## In-Ga-Zn oxide (amorphous, 5:1:3 metal atomic ratio), In atom (bonded to 6 O; 3.87 Å from the defect) at interstitial H (charge -1; as H on metal; nearest metals In at 2.0 Å, In at 2.0 Å, Zn at 2.6 Å, Zn at 3.0 Å and Ga at 3.2 Å)
DFT-r2SCAN results
remark: not checked against measurements; a learned potential made the glass; usually not the lowest form at this charge; without the cell's charged background, about 0.2 eV higher per unit of positive charge; with the core hole its sign may differ
initial-state In 1s core-level binding energy shift relative to the In average in the defect-free film: 0.07 eV
In 1s binding energy shift without final-state effects, relative to the same atom in the absence of the defect: -0.06 eV

## SiMe3(NMe2) adsorbed on fluorinated wurtzite ZnO(0001), with 5.6 bridging F per nm², molecular adsorbate, areal density 0.92 nm⁻²
r2SCAN+rVV10 results
remark: not checked against measurements; the slab has an unscreened polarization field; a bond of the surface opens
electronic adsorption energy ΔE_ads, exothermic negative: -1.54 eV

## a 5-atom Pd cluster on Ag(111)
r2SCAN+rVV10 results
remark: this method missed its lab check; reactions weren't searched for, so a lower one may exist
energy of the surface-bond-breaking configuration relative to the lowest-energy intact configuration: -0.54 eV

## ordered Hf0.5Zr0.5O2 (P-1), substitutional Re on the Zr site, ordered alloy, chemical potentials referenced to the elemental phases
DFT-HSE06 results
remark: a hybrid suits this metal reservoir poorly; not checked against measurements
defect formation energy E^f for a mid-gap Fermi level: 7.40 eV
defect charge state q (E_F at midgap): 1 e
energy of formation for net charge +3 with the electron chemical potential at the VBM: 1.44 eV
energy of formation for net charge +2 with the electron chemical potential at the VBM: 2.76 eV
energy of formation for net charge +1 with the electron chemical potential at the VBM: 4.68 eV
energy of formation for net charge 0 with the electron chemical potential at the VBM: 7.65 eV

## interstitial oxygen close to the interface between Al2O3 and GaN(0001), 0.0 Å into the GaN from interface 2, the N face, (000-1), of GaN against Al2O3, bonded to 3 Ga at charge +2, bonded to 3 Al at charge -2
DFT-r2SCAN results
remark: one site in one model; includes a wider rearrangement of the stack; the defect moves or rebonds away from this site; its depth differs with its charge; the same calculation in HSE06 missed its lab check
effective electron correlation energy, U_eff, of the defect in charge state +1: -0.76 eV

## reaction HCl + Ti(OH)(OSiH3)3 → SiH3(OH) + TiCl(OH)(OSiH3)2 in aqueous solution, un-ionized molecules at 1 M in pure water, without explicit solvation
ωB97M-V/C-PCM//B3LYP-D4 results
remark: checked against only a few measurements
Δ_rG(25 °C): -11.9 kJ mol⁻¹

## gaseous InMePh, name: methyl(phenyl)indium
binary-encounter-Bethe (BEB) theory on G0W0 levels//ωB97X-D3(BJ) results
remark: not checked against measurements
electron energy E_max at peak ionization cross section: 70 eV

## wurtzite GaN (P63mc), Li on Ga's site next to O on N's site, charge +1, spin 1, about C1 symmetry, nucleus: Li with 1 O at 1.91 Å and 3 N at 1.94 to 2.31 Å, part of the defect, 2.23 Å from the atom with the most spin
r2SCAN on HSE06 geometries results
contact hyperfine coupling to the lithium-7 nucleus: -6.86 MHz
lithium-7 axial hyperfine parameter (A∥ − a_iso)/2: -1.17 MHz
⁷Li quadrupole coupling constant (QCC): 0.27 MHz
net unpaired spin inside the atomic Voronoi polyhedron: 0.051 electrons

## bare Mo(110), band of the Si-H stretch of SiH bonded to four Mo (one mode per cell) at the reacting site after the step SiH2* → SiH* + H* (earlier: SiH4 dissociates at its bond to H, then the fragment gives H to the face), 1.1 nm² cell
DFT-PBEsol results
remark: such values missed their lab check in r2SCAN+rVV10; the product may have lower forms
harmonic wavenumber: 2094 cm-1

## gaseous MoO2(SiHCl2)(acac), acac: acetylacetonate
ωB97X-D3(BJ) results
remark: a species has a lower, rearranged form
permanent dipole moment: 7.55 D

## diamond (carbon), Be at a substitutional site paired with O at a substitutional site, charge -1, spin 1/2, about Cs symmetry, nucleus: C with 4 C at 1.54 to 1.55 Å, 2.52 Å from the atom with the most spin, mean of 2 alike
DFT-HSE06 results
¹³C hyperfine A-tensor eigenvalue closest to zero: 10.1 MHz
A(¹³C) principal value (second largest in magnitude): 10.7 MHz
¹³C hyperfine tensor eigenvalue with the largest absolute value: 14.6 MHz
core-polarization correction to the ¹³C Fermi-contact hyperfine coupling: -0.94 MHz

## indium gallium oxide (amorphous, 3 In per 1 Ga), O atom (neighbours Ga at 1.83 Å (which has 3 O), In at 2.13 Å (5 O), In at 2.13 Å (6 O); 2.98 Å from the defect) at an O vacancy with one H 3.9 Å away (charge 0; as H on metal; the missing O was bonded to 1 In and 2 Ga; the metals nearest to the vacant site are Ga at 1.4 Å, In at 2.2 Å, In at 2.5 Å, In at 2.6 Å and In at 3.6 Å)
LAK on r2SCAN geometries results
remark: a learned potential made the glass; this form is never the stable one in HSE06
s-like net spin within the atom's PAW radius: 0.005 electrons
p contribution to the atom's net spin in its projector augmented-wave (PAW) sphere: 0.058 electrons

## adsorbed COOH on Ir(111) (cyclopentadienyl precoverage 1.9 nm⁻²), 1.61 nm² surface supercell
r2SCAN+rVV10//rev-vdW-DF2 results
remark: the same calculation in rev-vdW-DF2 missed its lab check on clean surfaces; the layer has a lower arrangement that the search missed; the clean surface's cell may differ in width
E_ads − E_ads(clean surface), positive if weaker: 0.01 eV

## amorphous In-Ga-Zn oxide (In:Ga:Zn = 1:4:1), Ga atom (with a share of the trapped electrons; neighbours O at 1.87, 1.89 and 1.90 Å; nearest metal Ga at 2.59 Å; 1.54 Å from the defect) at an O vacancy (charge 0; the missing O was bonded to 2 Ga and 1 Zn; nearest metals Ga at 1.5 Å, Ga at 1.6 Å, Zn at 2.2 Å, Zn at 3.6 Å and Zn at 3.6 Å)
LAK on r2SCAN geometries results
remark: such values missed their lab check; a learned potential made the glass
quadrupole interaction constant C_Q of the ⁷¹Ga nucleus: 19.8 MHz
EFG asymmetry parameter η: 0.69

## monoclinic hafnia, substitutional Sc on the Hf site paired with substitutional Sc on the Hf site, charge -1, spin 1/2, about C1 symmetry, nucleus: Hf with 7 O at 2.04 to 2.23 Å, 2.21 Å from the atom with the most spin
DD-PBE0 on HSE06 geometries results
remark: this charge is never the stable one
net unpaired spin inside the atomic Voronoi polyhedron: -0.012 electrons

## α-cristobalite SiO2(101) with 4.9 single silanols per nm², then modified (OH replaced by Cl: 1.2 per nm²), recoil ejection of Si from the surface, 30.48 eV Si recoil perpendicular to and away from the surface, site 2.77 Å below the outermost atom, 4 Si–O surface bonds, cell area 1.63 nm², 0 K, one run
r2SCAN molecular dynamics results
maximum restoring force on the Si atom: 11.23 eV/Å
Si height change z − z_0 at the peak restoring force: 0.54 angstrom
zenith angle of the direction of travel as the ejected Si clears the surface: 23 deg
lateral kinetic energy of the Si atom as it clears the surface: 0.41 eV
total kinetic energy of the slab atoms at the moment the Si comes clear: 4.43 eV
maximum displacement magnitude among slab atoms when the Si recoil has just cleared the surface: 2.09 angstrom

## amorphous In-Ga-Zn oxide (In:Ga:Zn = 2:1:3), Ga atom (bonded to 4 O; 3.31 Å from the defect) at interstitial H (charge -1; as H on metal; nearest metals In at 1.8 Å, Zn at 2.4 Å, Zn at 2.5 Å, In at 2.8 Å and Zn at 3.0 Å)
HSE06 on r2SCAN geometries results
remark: such values missed their lab check; a learned potential made the glass; usually not the lowest form at this charge
quadrupole interaction constant C_Q of the ⁷¹Ga nucleus: -13.1 MHz

## the reaction O3* → O2* + O* on Ru(10-15) precovered with 8.9 O per nm², 1.35 nm² cell
r2SCAN+rVV10//rev-vdW-DF2 results
remark: the same calculation in rev-vdW-DF2 missed its lab check on clean surfaces' barriers; an adsorbed state may be short-lived; it may split as it lands; the layer rearranges into a higher form than its reference, and a lower one may exist; the search may have missed a lower arrangement of the layer; the barrier may be far too high, as the top wasn't joined to the reactant; no saddle, as the path falls straight to the products
barrier along the proposed path, relative to the adsorbed reactant: 0.41 eV

## rutile germania, substitutional Cd on the Ge site, charge -1, spin 1/2, about D2h symmetry
PBEsol on HSE06 geometries results
net spin magnetization summed over all Cd sites: 0.18 electrons
net spin magnetization summed over all Ge sites: -0.01 electrons
net spin magnetization summed over all O sites: 0.83 electrons

## gaseous RhO(hfac)(CO)2, hfac: hexafluoroacetylacetonate
r2SCAN-D4//ωB97X-D3(BJ) results
remark: a species has a lower, rearranged form
E_S − E_T: 14.4 kJ mol⁻¹

## bixbyite indium(III) oxide, substitutional Al on the In site paired with substitutional Si on the In site, charge +1, C1 symmetry, local vibrational mode: the 6th highest of 8 found about its light atoms, mainly a stretch of O-Al
DFT-r2SCAN results
remark: its lab check passed, but had no case like this; the structure may be metastable in r2SCAN; the defect has a further local mode, which wasn't calculated; may lie within the host's longitudinal optical band
harmonic wavenumber: 649 cm-1

## In-Ga-Zn oxide (amorphous, 1:1:2 metal atomic ratio), O atom (bonded to 1 In, 1 Ga and 2 Zn; 3.56 Å from the defect) at interstitial H (charge -1; as a hydroxyl; nearest metals Zn at 2.4 Å, In at 2.6 Å, In at 2.7 Å, Ga at 2.9 Å and Zn at 2.9 Å)
DFT-r2SCAN results
remark: such values missed their lab check; a learned potential made the glass; it may ionize in a larger cell; metals trap two of the electrons, and in HSE06 such forms are almost never as stable as charge +1; includes a lasting rearrangement of the glass
nuclear quadrupole coupling constant C_Q of ¹⁷O: -1.66 MHz
EFG asymmetry parameter η: 0.42

## the reaction SiH3CH3* → SiH2CH3* + H* on Ru/Si-terminated CsCl-type RuSi(110) precovered with 6.2 CO per nm², 0.97 nm² cell
harmonic transition-state theory on r2SCAN+rVV10//rev-vdW-DF2 results
remark: the same calculation in rev-vdW-DF2 missed its lab check on clean surfaces' barriers; it may split as it lands
log10 of the forward rate coefficient in s⁻¹ at 200 °C: 5.9
log10 of the forward rate coefficient in s⁻¹ at 300 °C: 7.1
log10 of the forward rate coefficient in s⁻¹ at 400 °C: 8.0

## Si replacing Al at the metastable variant of the coincidence interface between θ-CuAl2(001) with Al termination and WC-type TaN(0001) with N termination, site of lowest segregation energy, one solute atom per 1.08 nm², near-coincidence match of 3:15 surface cells, in-plane rotation 15°, misfit accommodated by straining TaN 0.1% and -3.7%
DFT-r2SCAN results
remark: an idealized interface, with no sites tried inside the TaN; the clean interface may be only metastable; a lower structure may exist
nearest Cu neighbor distance of the Si solute: 2.36 angstrom
nearest Al neighbor distance of the Si solute: 2.40 angstrom
Bader charge on the Si solute atom: -0.98 e
silicon solute atomic volume from Voronoi analysis: 13.4 Å³